Computed values

At the HSE06 level, the calcium bismuth nickel oxide Ca2BiNiO6 in P2_1/m shows a theoretical VBM–CBM gap of 0.31 eV.